Simulation summary

[r2SCAN+rVV10] ZnBeO2 (space group #131): net magnetization = 0.00 μB/atom
[DFT-r2SCAN] K3Ni4Ta3O17 (space group P3m1): net magnetization = 0.00 μB/atom
[DFT-r2SCAN] Li4Mn4CN2S (space group #123): net magnetization = 0.00 μB/atom
[r2SCAN+rVV10] PdCrSe3 (space group #147): net magnetization = 0.00 μB/atom
[DFT-r2SCAN] ZnSi2O5 (space group C2221): net magnetization = 0.00 μB/atom
[DFT-r2SCAN] BaAu2GeS4 (space group #50): net magnetization = 0.00 μB/atom
[DFT-PBEsol] TiCr2Ga (space group #225): net magnetization = 0.00 μB/atom
[r2SCAN+U] Gd2Ni2O5 (space group #11): net magnetization = 0.00 μB/atom